HSE06 predicts that an In vacancy near the interface of Al2O3 on cation-terminated In0.5Ga0.5As(001) (9.3 Å into the In0.5Ga0.5As from interface 2, the lower cation-terminated (001) face of In0.5Ga0.5As against Al2O3, at a site bonded to 4 As) (remark: one site in one model; the defect moves or rebonds away from this site; this method missed its lab check) has an isotropic In-115 hyperfine coupling of the atom with the most spin (charge state +2) of 2950.6 MHz.
HSE06 gives a P vacancy near the HfO2/In-terminated InP(001) interface (IF 1, upper cation-terminated (001) InP face against HfO2, depth 8.0 Å in InP, NN: 4 In) (remark: one site in one model; this method missed its lab check) an isotropic In-115 hyperfine coupling of the atom with the most spin (charge state 0) of 2791.8 MHz.
HSE06 gives H_i near Al2O3/In-terminated InAs(001) (2.1 Å into the InAs from interface 2, the lower cation-terminated (001) face of InAs against Al2O3, bonded to 1 As at charge +1, bonded to 1 In at charge -1) (remark: one site in one model; a charge may be bound only by the small cell; this method missed its lab check) an isotropic In-115 hyperfine coupling of the atom with the most spin (charge state 0) of 1820.6 MHz.
HSE06 predicts that near-interface V_P, fully strained (pseudomorphic) In0.5Ga0.5As on InP(001) (in InP, 2.3 Å from interface 1, bonded to 4 In atoms) (remark: one site in one model; this method missed its lab check) has an isotropic In-115 hyperfine coupling of the atom with the most spin (charge state 0) of 2979.8 MHz.